compound  symmetry  functional  result
Al1 Nb1 O6 Th1  Cm  DFT-HSE06  volume 12.9 Å³ per atom
O6 Sn2 V1 W1  P1  r2SCAN+rVV10  density 6.32 g/cm³; energy above competing phases 73 meV/atom; cohesive energy 5.74 eV/atom